{"compound": "clean Cu(111)", "system": "reaction Hf(OiPr)4 → Hf(OiPr)3* + OiPr* (Hf(OiPr)4 = tetraisopropoxohafnium), 1.48 nm² cell", "method": "r2SCAN+rVV10", "d_TS(Hf–O) of the bond cleaved in the reaction [angstrom]": 2.96, "lower bound on the imaginary frequency of the transition state [cm-1]": 36}
{"compound": "CH4(a) → CH3(a) + H(a) on the Ru(10-15) facet", "method": "rev-vdW-DF2", "stretched C-H bond length in the TS geometry (bond breaking) [angstrom]": 1.51, "imaginary frequency of the transition state (magnitude, rigid slab) [cm-1]": 874, "net Bader charge of the adsorbate at the transition state [e]": -0.13, "ΔZPE‡ (forward) [eV]": -0.14}
{"compound": "4H-carborundum", "system": "N_C–P_C, 4H polytype, charge +1, spin 1/2, on the hexagonal site of C and the hexagonal site of C, about C1 symmetry", "method": "hybrid DFT (HSE06)", "remark": "sensitive to the k-mesh", "net unpaired spin on all carbon atoms combined [electrons]": 0.25, "net unpaired spin on all nitrogen atoms combined [electrons]": 0.06, "net unpaired spin on all phosphorus atoms combined [electrons]": 0.01, "net unpaired spin on all silicon atoms combined [electrons]": 0.68}
{"compound": "m-Hf0.25Zr0.75O2 (space group P21/c) with uncompensated oxygen vacancies at 4.69% of oxygen sites", "system": "stress-free, one quasi-random Zr24Hf8O61 cell", "method": "r2SCAN+rVV10", "Bader charge of Hf (average) [e]": 2.72, "Bader charge of Zr (average) [e]": 2.53, "Bader charge of O (average) [e]": -1.35}
{"compound": "a-InGaO (In:Ga = 1:2)", "system": "Ga atom (bonded to 6 O; 3.54 Å from the defect) at interstitial H (charge +1; as a hydroxyl; nearest metals Ga at 2.5 Å, Ga at 2.5 Å, Ga at 2.7 Å, Ga at 3.3 Å and Ga at 3.5 Å)", "method": "DFT (r2SCAN)", "remark": "such values missed their lab check; a learned potential made the glass", "NQCC C_Q for Ga-71 [MHz]": -17.2, "asymmetry parameter of the nuclear quadrupole interaction": 0.48}
{"compound": "RhAl (rhodium aluminide)", "space_group": "No. 221", "system": "freestanding 1.04 nm (100) film, 7 atomic layers, both faces Al-terminated, 300 K, current along [010]", "method": "PBEsol + non-self-consistent spin-orbit coupling on rescaled r2SCAN geometries", "remark": "not checked against measurements; the relaxation wasn't fully converged; functionals differ widely on its moments; run without spin, though it may be magnetic", "ballistic conductance per unit width [G₀/nm]": 11.0, "ballistic conductance per unit cross-sectional area [×10¹⁵ S/m²]": 0.817, "ballistic conductance per area normalized to the bulk value": 1.71, "conductivity normalised by its bulk value at the same constant τ": 0.949}
{"compound": "fourth transition state in the aqueous cleavage of the Si-N bond of Si(NH2)2F-NHSiH3 (a cluster model of silicon nitride) by F⁻", "system": "6 further explicit waters, etchant at 1 mol/L, associative path; at this point: 2 H transfers", "method": "ωB97M-V/SMD//B3LYP-D4", "WBI of the Si–N bond to the leaving group": 0.77, "IAO net charge q(Si) of the central atom [e]": 1.82, "q_IAO(leaving N) [e]": -1.18}
{"compound": "gaseous GaMe2(OEt)⁻", "system": "doublet, anion of: ethoxodimethylgallium", "method": "ωB97X-D3(BJ)", "remark": "the ion is at best metastable", "ZPVE [eV]": 3.796}
{"compound": "V_O near the m-HfO2(001)/a-SiO2 interface", "system": "2.2 Å into the amorphous SiO2 from interface 1, total charge 0, reaction: among the atoms of Si-Si + a free H atom, a step that breaks Si-Si and Si-O and forms Si-H", "method": "hybrid DFT (HSE06)", "remark": "one path at one site in one model; a more direct path may be much lower; not checked against measurements", "forward energy barrier [eV]": 0.09, "E_a,rev [eV]": 1.29}
{"compound": "XeF2 on a (2×1)-O overlayer at threefold hollows on W(110), θ_O = 1/2 ML", "system": "coverage 0.88 per nm², reacted: split into Xe (unbound) and 2 × F (on W), 2 Xe-F bonds opened", "method": "rev-vdW-DF2", "shortest bond length between an F atom of the adsorbate and an W atom of the surface [angstrom]": 2.12}
{"compound": "pyridine adsorbed on fluorinated monoclinic ZrO2(-111), with 18.0 F per nm²", "system": "coverage 0.75 per nm², intact", "method": "RPBE-D3//r2SCAN+rVV10", "remark": "not checked against measurements; the surface is metastable, as it has a lower form; a bond of the surface opens", "binding energy to the surface (negative if bound) [eV]": -1.04}
{"compound": "B2 ruthenium monoaluminide", "system": "Mg_Al", "method": "DFT (PBEsol)", "remark": "not checked against measurements", "hydrostatic strain-induced shift in formation energy at ΔV/V = -1.5% [meV]": 58, "hydrostatic strain-induced shift in formation energy at ΔV/V = +1.5% [meV]": -59, "formation energy shift under -2% in-plane biaxial strain on (001) [meV]": 70, "formation energy shift under +2% in-plane biaxial strain on (001) [meV]": -94, "formation energy change ΔE_form (uniaxial stress ∥ [100], -1% strain) [meV]": 13, "formation energy change ΔE_form (uniaxial stress ∥ [100], +1% strain) [meV]": -15}
{"compound": "InGaZnO4 in the amorphous state", "system": "O atom (bonded to 3 In; 3.06 Å from the defect) at interstitial H (charge -1; as H on metal; nearest metals Zn at 1.6 Å, In at 2.1 Å, Zn at 2.8 Å, In at 3.0 Å and Ga at 3.3 Å)", "method": "HSE06 on r2SCAN geometries", "remark": "such values missed their lab check; a learned potential made the glass; usually not the lowest form at this charge", "¹⁷O NMR quadrupolar coupling parameter C_Q [MHz]": 5.02}
{"compound": "gaseous SeMe(NHMe)", "system": "name: methyl(methylamido)selenium", "method": "CCSD(T)//ωB97X-D3(BJ)", "remark": "not checked against measurements", "vertical ionisation energy (VIE) [eV]": 8.54, "AIE [eV]": 7.61}
{"compound": "a-SiCN:H with 21 at.% H (modeled as Si46N32C26H28)", "system": "reaction Si-C + NH3 → Si-NH2 + H-C of one molecule with one Si-C bond, at one 1.88 Å bond picked as typical, with the attacked Si bonded to 2 N and 2 C, and the leaving C to 1 H and 3 Si at angles of 109°, 114° and 116° to the bond", "method": "rev-vdW-DF2 on r2SCAN+rVV10 geometries", "remark": "the same calculation in r2SCAN+rVV10 missed its lab check on reaction energies; the glass is a bond-switching model; this glass's gap and easiest reactions may be those of defects", "net reaction energy E_rxn (reference: molecule in vacuum and empty glass matrix, negative values favorable) [eV]": 0.28}
{"compound": "Si-Si cleavage step of SiGe etching by aqueous HF (modeled with the SiH2(OH)-Si(SiH3)(GeH3)2 cluster)", "system": "3 further explicit waters, etchant at 1 mol/L, associative path", "method": "LC-ωPBE-D3(BJ)/SMD//B3LYP-D4", "remark": "this method missed its lab check; the change with temperature is unreliable", "log10 of the per-bond transition state theory rate in s⁻¹ at 80 °C in 1 M etchant": -1.3}
{"compound": "vacuum-separated HfO2 (101) slab containing 4 cation planes and constructed from the non-centrosymmetric orthorhombic structure (space group Pca2_1)", "system": "polar axis c, with 1 × (F⁻ added on the positive face and O replaced by F on the negative face) per 36 Å² cell", "method": "r2SCAN+rVV10", "remark": "not checked against measurements", "interlayer relaxation between cation layers 1 and 2 relative to the bulk (numbered from the positive polar surface) [%]": -12.1, "interlayer relaxation between cation layers 2 and 3 relative to the bulk (numbered from the positive polar surface) [%]": 9.6, "interlayer relaxation between cation layers 3 and 4 relative to the bulk (numbered from the positive polar surface) [%]": -12.3}
{"compound": "otherwise clean Si(001)-(2×1) surface", "system": "reaction AsH* → As* + H* (decomposition of an adsorbed fragment; the group's H moves to a surface Si atom that is two bonds from its site) bridging the two atoms of one dimer (Si and Si), 2.36 nm² cell", "method": "transition-state theory on r2SCAN+rVV10", "remark": "this method missed its lab check on barriers; a spin crossing wasn't calculated; the path was followed in a higher electronic state", "base-10 logarithm of the barrier-crossing rate constant in s⁻¹ at 400 °C": 7.5, "base-10 logarithm of the barrier-crossing rate constant in s⁻¹ at 600 °C": 8.7, "base-10 logarithm of the barrier-crossing rate constant in s⁻¹ at 800 °C": 9.5, "base-10 logarithm of the barrier-crossing rate constant in s⁻¹ at 1000 °C": 10.0}
{"compound": "a-C:H with a hydrogen content of 36 at.% (simulation cell C96H54)", "system": "one triplet O2 molecule, at one cell's lowest site, centred 2.33 Å from the nearest atom of the undisturbed glass, closest contact O to H 2.41 Å", "method": "r2SCAN on r2SCAN+rVV10 geometries", "remark": "not checked against measurements; the glass is a bond-switching model; the search can miss sites where the gas takes an electron or reacts", "solution energy (relative to the free gas, negative if bound) [eV]": -0.01}
{"compound": "O vacancy with added H near the interface of La-doped HfO2/SiO2 on Si(001)", "system": "0.2 Å into the amorphous HfO2 from interface 2, the first interface of SiO2 with HfO2", "method": "DFT (r2SCAN)", "remark": "one site in one model; the passivant doesn't stay bonded at the defect; its depth differs with its charge; this method missed its lab check", "d(O-H), q = +3 [angstrom]": 1.012, "oxygen–hydrogen harmonic stretching wavenumber, charge state +3 [cm-1]": 2764, "anharmonic ν(O-H), q = +3 [cm-1]": 2218, "harmonic O–D stretching frequency, charge state +3 [cm-1]": 2012, "anharmonically corrected O-D stretch wavenumber for charge state +3 [cm-1]": 1735}
{"compound": "amorphous Al2O3 with 7.2 OH per nm²", "system": "reaction SiMe2(NMe2)2 → SiMe2(NMe2)* + NMe2* (SiMe2(NMe2)2 = bis(dimethylamino)dimethylsilane), 1.11 nm² cell, gas at 10 Pa", "method": "transition-state theory on ωB97M-V//r2SCAN+rVV10", "remark": "r2SCAN+rVV10 missed its lab check on sticking probabilities; a product has no bond to the surface, and might desorb; one patch of a glass that a learned potential made; other bonds change too; the product can fall back, so it assumes a further step that takes 1 s; the saddle covers only part of the step; the slab has a lower form; with estimated vibrations", "log10 of the net turnover frequency in s⁻¹ at 150 °C, neglecting competing reactions": -9.5, "log10 of the net turnover frequency in s⁻¹ at 250 °C, neglecting competing reactions": -8.6, "log10 of the net turnover frequency in s⁻¹ at 350 °C, neglecting competing reactions": -8.1, "log10 of the net turnover frequency in s⁻¹ at 450 °C, neglecting competing reactions": -8.7}
{"compound": "amorphous SiO2 with 4.1 OH per nm²", "system": "reaction O-H* + AsH3 → O-AsH2* + H2, 1.45 nm² cell", "method": "optB88-vdW//r2SCAN+rVV10", "remark": "not checked against measurements; one patch of a glass that a learned potential made; the slab has a lower form", "energy of the adsorbed products relative to the separated reactants [eV]": 0.01, "ΔE, separated reactants → separated products [eV]": 0.11, "E_des of the gaseous product [eV]": 0.10}
{"compound": "SiH3-SiH3 + HCl reaction in water (Si–Si cleavage, cluster model of Si)", "system": "3 further explicit waters, etchant at 1 mol/L, its parts already together, direct path with no adduct", "method": "ωB97M-V/C-PCM//B3LYP-D4", "remark": "this method missed its lab check; a structure keeps a stray imaginary mode", "G_rel of the product complex (25 °C, reference: infinitely separated reactants) [kJ/mol]": -46.8}
{"compound": "CO adlayer on Si-terminated RhSi(011), MnP structure type, axes chosen so that b < a < c", "system": "1.58 nm² cell", "method": "r2SCAN+rVV10//rev-vdW-DF2", "remark": "not checked against measurements; at best metastable in rev-vdW-DF2", "E_ads per adsorbate at 12.6 nm⁻² (average, negative = bound) [eV]": -0.79}
{"compound": "wurtzite AlN alloyed with Zn and Zr at 25% and 25% of the cation sites, respectively", "system": "stress-free, one quasi-random Al24Zn12Zr12N48 cell", "method": "hybrid DFT (HSE06)", "remark": "the same calculation in r2SCAN+rVV10 missed its lab check", "thickness coupling coefficient kt² [%]": 19.2}
{"compound": "F atom loss from gaseous RuOF to form RuO", "method": "PBE0-D3(BJ)//ωB97X-D3(BJ)", "remark": "not checked against measurements; a ground state's spin is unsure", "bond dissociation energy at 0 K [eV]": 4.41}
{"compound": "homogeneous gas reaction SiCl(CH3)3 + SiH2 → CH3Si(CH3)2SiH2Cl (bond insertion)", "method": "ωB97X-D3(BJ)", "change in entropy from reactants to products at 298 K and 1 bar [J/(mol K)]": -144.6, "ΣZPE(products) − ΣZPE(reactants) [kJ/mol]": 15.8}
{"compound": "SiOH adsorbate on a Mo/Si-terminated (110) slab of tetragonal MoSi2", "method": "rev-vdW-DF2", "nearest-neighbor distance from adsorbate Si to surface Si [angstrom]": 2.27, "closest Si(ads)–Mo(surf) contact [angstrom]": 2.76, "oxygen–hydrogen bond length in the adsorbate [angstrom]": 0.97, "oxygen–silicon bond length in the adsorbate [angstrom]": 1.66}
{"compound": "hexagonal ZnO (P63mc) in which Sb substitutes for 2.08% of the Zn (dopant concentration 8.8×10²⁰ cm⁻³)", "system": "periodic array of neutral dopants, at the undoped r2SCAN lattice, site symmetry 3m, no spin-orbit coupling", "method": "TASK on r2SCAN geometries", "remark": "not checked against measurements; another form is close in energy, and other methods may prefer it; one dopant per cell can't show mixed charge states", "ratio of free-electron concentration to dopant concentration": 1}
{"compound": "an adlayer of atomic H on Si-terminated C49-TiSi2(021) (axes a < c < b)", "system": "1.36 nm² cell", "method": "r2SCAN+rVV10//rev-vdW-DF2", "remark": "not checked against measurements; lies above a mixture of thinner and denser layers in rev-vdW-DF2", "ΔE_f per adsorbate at 7.4 nm^-2 vs. H2(g), mean [eV]": -0.31}
{"compound": "H-covered diamond(001)-2×1", "system": "reaction H* + H* → H2(g) (recombinative desorption) at the two atoms of one dimer (C-H and C-H), 1.01 nm² cell", "method": "HSE06-D3(BJ)//r2SCAN+rVV10", "remark": "not checked against measurements", "reaction energy with products at infinite separation [eV]": 3.98, "reaction energy with products still adsorbed [eV]": 3.90, "desorption energy of the gas-phase product [eV]": 0.08}
{"compound": "interfacial N in the Rh(111)/Ti-TiN(111) coincidence interface (Ti-terminated TiN)", "system": "one solute atom per 1.00 nm², matched at 16:13 surface cells, rotated by 13.9°, TiN strained by -0.4% and -0.4%", "method": "DFT (r2SCAN)", "remark": "not checked against measurements; an idealized interface, with no sites tried inside the TiN; the conductor would break within itself first", "bulk-to-free-surface segregation energy of an interstitial solute, bulk Rh to TiN fracture surface (negative ⇒ segregation favoured) [eV]": -4.37}